Computed values

compound  symmetry  case  functional  cleavage energy E<sub>cl</sub> [J m⁻²]
orthorhombic LuLaTe<sub>6</sub>  Amm2, no. 38  2D sheet, thickness of 2 layers  PBE+D3(BJ)  0.41
Sb2Se3  Pnma  sheet, 1 layer  SevenNet-l3i5+D3(BJ) (machine-learned potential)  0.55
ScVAs2Cl2  Pm  sheet, 1 layer  PBE+D3(BJ)  0.40
monoclinic HfPtS<sub>4</sub>  C2/m, no. 12  2D sheet, 1-layer  PET-OMat-S+D3(BJ) (machine-learned potential)  0.45
monoclinic BiSb<sub>3</sub>Se<sub>2</sub>Te<sub>4</sub>  Cm, no. 8  2D sheet, thickness of 2 layers  PET-MAD-S 1.6+D3(BJ) (machine-learned potential)  0.35
Mo2S3Se  P2/m  sheet, 2 layers  MACE-MPA-0+D3(BJ) (machine-learned potential)  0.56
6R-tantalum disulfide  -  2D sheet, thickness of 4 layers  PBE+D3(BJ)  0.67
monoclinic ordered W<sub>0.5</sub>Mo<sub>0.5</sub>S<sub>2</sub>  Pm, no. 6  2D sheet, 1-layer  PBE+D3(BJ)  0.54
β-gallium selenide  -  2D sheet, 1-layer  LDA  0.14
As1 Cl3 I3 Sb1  #143  2D form, 2 ML  r2SCAN+D3(BJ)  0.15
trigonal HfZrSnSe<sub>6</sub>  P312, no. 149  2D sheet, thickness of 3 layers  PBE+D3(BJ)  0.41
monoclinic SnSSe  P2<sub>1</sub>/m, no. 11  2D sheet, 1-layer  PBE+D3  0.32
rhombohedral PbTiCl<sub>6</sub>  R3, no. 146  2D sheet, thickness of 2 layers  rev-vdW-DF2  0.19
monoclinic ordered Hf<sub>0.5</sub>Zr<sub>0.5</sub>Se<sub>3</sub>  Pm, no. 6  2D sheet, thickness of 2 layers  PBE+D3(BJ)  0.45
HfZrS4  C2/m  sheet, 1 layer  LDA  0.26
trigonal HfTe<sub>2</sub> (hafnium ditelluride)  P-3m1, no. 164  2D sheet, 1-layer  LDA  0.31